Simulation summary

PBE0-D3(BJ)//ωB97X-D3(BJ) run on gas-phase dissociative ionization e⁻ + Li(dmae) → Li + dmae⁺ (rearranged) + 2 e⁻, dmae: 2-dimethylaminoethoxo (remark: not checked against measurements) finished: thermodynamic energy threshold E_thr at 0 K = 8.97 eV
ωB97M-V//ωB97X-D3(BJ) run on the gas-phase dissociative ionization e⁻ + Mo(NtBu)2(OH) → Mo(NtBu)(OH) + NtBu⁺ (rearranged) + 2 e⁻ (remark: not checked against measurements) finished: thermodynamic energy threshold E_thr at 0 K = 10.35 eV
ωB97M-V//ωB97X-D3(BJ) run on the gas-phase ion-pair formation e⁻ + InMe(NCO) → InMe⁺ + NCO⁻ + e⁻ (remark: not checked against measurements) finished: thermodynamic energy threshold E_thr at 0 K = 6.50 eV
PBE0-D3(BJ)//ωB97X-D3(BJ) run on Ru–I bond scission on electron attachment to gas-phase RuI giving Ru⁻ and neutral I (remark: not checked against measurements; includes a large, rough spin-orbit shift; an atom's spin-orbit lowering may be too small) finished: thermodynamic energy threshold E_thr at 0 K = 1.80 eV
ωB97M-V//ωB97X-D3(BJ) run on the gas-phase dissociative ionization e⁻ + AlMe(NHMe) → AlMe⁺ + NHMe + 2 e⁻ (remark: not checked against measurements) finished: thermodynamic energy threshold E_thr at 0 K = 10.24 eV
PBE0-D3(BJ)//ωB97X-D3(BJ) run on dissociative attachment process e + CHF2I → I⁻ + CHF2 in the gas phase (remark: not checked against measurements) finished: thermodynamic energy threshold E_thr at 0 K = -0.77 eV
PBE0-D3(BJ)//ωB97X-D3(BJ) run on gas-phase ion-pair formation e⁻ + HfCl3(OtBu) → HfCl3⁻ + OtBu⁺ (rearranged) + e⁻ (remark: not checked against measurements) finished: thermodynamic energy threshold E_thr at 0 K = 10.08 eV
PBE0-D3(BJ)//ωB97X-D3(BJ) run on gas-phase Pd(CO)⁺ production via e⁻ + Pd(CO)2 → Pd(CO)⁺ + CO + 2e⁻ (remark: not checked against measurements) finished: thermodynamic energy threshold E_thr at 0 K = 10.02 eV
PBE0-D3(BJ)//ωB97X-D3(BJ) run on gas-phase dissociative ionization e⁻ + BMe2(SiCl3) → BMe(SiCl3)⁺ + CH3 + 2 e⁻ (remark: not checked against measurements) finished: thermodynamic energy threshold E_thr at 0 K = 11.31 eV
B2GP-PLYP-D3(BJ)//ωB97X-D3(BJ) run on gas-phase EI fragmentation pathway SiOFBr + e⁻ → SiOBr + F⁺ + 2e⁻ (remark: not checked against measurements) finished: thermodynamic energy threshold E_thr at 0 K = 23.36 eV
PBE0-D3(BJ)//ωB97X-D3(BJ) run on the gas-phase dissociative electron attachment e⁻ + NbCl5(AsH3) → NbCl4(AsH3) + Cl⁻ (remark: not checked against measurements) finished: thermodynamic energy threshold E_thr at 0 K = -0.60 eV
B2GP-PLYP-D3(BJ)//ωB97X-D3(BJ) run on gas-phase BCl⁺ production via e⁻ + BCl(OH) → BCl⁺ + OH + 2e⁻ (remark: not checked against measurements) finished: thermodynamic energy threshold E_thr at 0 K = 14.44 eV
ωB97M-V//ωB97X-D3(BJ) run on gas-phase ion-pair formation e⁻ + TiCpH2 → TiH2⁺ (rearranged) + Cp⁻ + e⁻ (remark: not checked against measurements; unsure, as CCSD(T) disagrees) finished: thermodynamic energy threshold E_thr at 0 K = 9.16 eV
CCSD(T)//ωB97X-D3(BJ) run on H⁺ + CHCHCN + 2e⁻ channel in electron ionization of gaseous CH2=CHCN, parent molecule: acrylonitrile finished: thermodynamic energy threshold E_thr at 0 K = 18.43 eV
r²SCAN-D4//ωB97X-D3(BJ) run on gas-phase dissociative electron attachment e⁻ + ZrCl3(StBu) → ZrCl2(StBu) + Cl⁻ (remark: not checked against measurements) finished: thermodynamic energy threshold E_thr at 0 K = 1.51 eV
r²SCAN-D4//ωB97X-D3(BJ) run on dissociative attachment process e + WHCl2 → H⁻ + WCl2 in the gas phase (remark: not checked against measurements; a ground state's spin is unsure) finished: thermodynamic energy threshold E_thr at 0 K = 2.27 eV
ωB97M-V//ωB97X-D3(BJ) run on gas-phase dissociative ionization e⁻ + MgCl(NHMe) → Mg(NHMe) + Cl⁺ + 2 e⁻ (remark: not checked against measurements) finished: thermodynamic energy threshold E_thr at 0 K = 17.91 eV
PBE0-D3(BJ)//ωB97X-D3(BJ) run on gas-phase dissociative ionization e⁻ + Ge(allyl)Me3 → GeMe3 + allyl⁺ + 2 e⁻ (remark: not checked against measurements) finished: thermodynamic energy threshold E_thr at 0 K = 10.85 eV
ωB97M-V//ωB97X-D3(BJ) run on dissociative attachment process e + S2F2 → F⁻ + SSF in the gas phase, parent molecule: disulfur difluoride (remark: not checked against measurements) finished: thermodynamic energy threshold E_thr at 0 K = -0.11 eV
CCSD(T)//ωB97X-D3(BJ) run on gas-phase dissociative ionization e⁻ + Si(OtBu) → Si⁺ + OtBu + 2 e⁻ (remark: not checked against measurements) finished: thermodynamic energy threshold E_thr at 0 K = 12.74 eV
CCSD(T)//ωB97X-D3(BJ) run on gas-phase dissociative ionization e⁻ + As(tBu)Cl2 → AsCl2⁺ + tBu + 2 e⁻ (remark: not checked against measurements) finished: thermodynamic energy threshold E_thr at 0 K = 11.17 eV
PBE0-D3(BJ)//ωB97X-D3(BJ) run on the gas-phase dissociative ionization e⁻ + Ru(CO)4(PF3) → Ru(CO)3(PF3) + CO⁺ + 2 e⁻ (remark: not checked against measurements) finished: thermodynamic energy threshold E_thr at 0 K = 15.55 eV
r²SCAN-D4//ωB97X-D3(BJ) run on gas-phase dissociative ionization e⁻ + WCp(CO)2(NO) → WCp(CO)2⁺ + NO + 2 e⁻ (remark: not checked against measurements; a ground state's spin is unsure) finished: thermodynamic energy threshold E_thr at 0 K = 11.47 eV
r²SCAN-D4//ωB97X-D3(BJ) run on gas-phase ion-pair formation e⁻ + HfCl3(NMe2) → HfCl2(NMe2)⁺ + Cl⁻ + e⁻ (remark: not checked against measurements) finished: thermodynamic energy threshold E_thr at 0 K = 8.55 eV